First-principles data

Formula	System	Theory	Remark	Segregation energy from an interstitial site in bulk W (negative if bound) [eV]
O at the Σ17 (530)[001] symmetric tilt grain boundary in bcc W	most stable interstitial site, one solute atom per 0.88 nm²	r2SCAN	this method missed its lab check	-2.97